Simulation summary

HfO2 (P42/nmc)
functional: r²SCAN
remark: doubtful
hole mass (harmonic mean over directions): 1.245 m_e

Cl₂InTe₂Y, 2D slab
functional: GLLB-SC
hole mass (harmonic mean over directions): 0.769 m_e

HfO₈Si₂Zr (I-4m2), biaxially strained by -3% in the (110) plane
functional: PBE
hole mass (harmonic mean over directions): 2.248 m_e

CaO₄Sr (C2/m)
functional: r²SCAN+D4
remark: doubtful
hole mass (harmonic mean over directions): 1.403 m_e

Ba₃O₉SnTi₂ (P4/mmm), at 8 GPa
functional: PBE
remark: doubtful
hole mass (harmonic mean over directions): 1.168 m_e

CdI2, sheet, -1% biaxial strain in its plane
functional: LDA
remark: doubtful
hole mass (harmonic mean over directions): 0.590 m_e

MgO₃Zn₂ (P3m1)
functional: PBEsol
hole mass (harmonic mean over directions): 0.729 m_e

TiO2 (P63/mmc)
functional: PBE
remark: doubtful
hole mass (harmonic mean over directions): 1.465 m_e
measured: TiO2 (anatase, I41/amd): hole mass = 0.8 m_e (298 K)